rhombohedral Ni2 S1 Sc2 Sn1 (R3m), +2% biaxial strain in (0001), no Poisson relaxation; DFT-LDA; theoretical band gap Eg 0.00 eV
monoclinic Fe7 Ni1 (C2/m); DFT-LDA; average volume per atom 10.4 Å³/atom
cubic Ag2 Ga1 Tb1 (Fm-3m); MACE-MPA-0 (machine-learned potential); average volume per atom 20.2 Å³/atom
SiGe (Cm), at 3 GPa; HSEsol; theoretical Eg (direct) 0.917 eV